Crystal	System	Theory	Remark	Adsorption energy prior to reaction, negative for binding [eV]	Energy of the separated products relative to the separated reactants [eV]	ΔE<sub>rxn</sub> from the separated reactants to the separated products, at the most favourable site found [eV]	ΔE<sub>rxn</sub> from the separated reactants to the adsorbed products, prior to desorption [eV]	E<sub>des</sub> of the gaseous product [eV]
low-cristobalite SiO<sub>2</sub>(101) with 4.9 single silanol groups per square nanometre	reaction O-Fe(C5H5)* + H2O → O-Fe(OH)* + CpH (co-reactant's ligand exchange; following O-H* + FeCp2 → O-Fe(C5H5)* + CpH; the grafted Fe is bonded to one O and one OH of the surface), surface cell area 1.63 nm²	RPBE//r²SCAN+rVV10	not checked against measurements	-0.45	0.22	0.10	-0.17	0.39